DFT results

Task: estimate the evGW@r2SCAN result for ZrAs2O6F2 [P-3m1] (at 8 GPa).
Answer: calculated min. direct gap 7.316 eV